First-principles data

crystal; space group; system; theory; result; experimental value
scheelite-type YVO₄; -; -; HSE06; "electronic permittivity 4.33; refractive index 2.08; birefringence 0.083; reflectance below the gap 0.123; electronic polarisability 8.89 Å³ per formula unit"; YVO4 (I41/amd): refractive index = 1.97 (at 800 nm), size of the birefringence = 0.2225 (single crystal, at 633 nm, 298 K)
Cs2PdI2Br4; I4/mmm; at 300 K; r2SCAN+rVV10; "cubic forces at classical thermal displacements percent of harmonic 23; four phonon percent of heat carrying phonons scattering 21; tunnelling percent of conductivity 26"; -
cubic Ba₂InSbO₆; #225; conduction electrons; HSE06 + spin-orbit coupling; "highest power factor over relaxation time (300 K) 1.9 ×10¹⁰ W/(m K² s); highest power factor over relaxation time (600 K) 5.4 ×10¹⁰ W/(m K² s); highest power factor over relaxation time (900 K) 9.8 ×10¹⁰ W/(m K² s)"; -
cubic Li₂IrIn; #216; -; r²SCAN; "superconducting temperature at other mu star (0.10) 0.00 K; superconducting temperature at other mu star (0.16) 0.00 K"; -
triclinic AgNi(SO₄)₂; #2; 300 K; r2SCAN+U; "frequency below which heat is carried (50%) 40 cm-1; frequency below which heat is carried (90%) 181 cm-1"; -
triclinic Ba(PF₆)₂; #1; -; r2SCAN and r2SCAN+rVV10; "largest Pockels coefficient 2.21 pm/V; largest n3r 6.01 pm/V; largest n3r over the permittivity along the field 1.25 pm/V"; -
triclinic ReTe₂; #2; -; r2SCAN+rVV10; formation energy -0.11 eV/atom; -
maricite NaMnPO₄; #62; -; r2SCAN+U and HSE06; static dielectric constant 15.2; -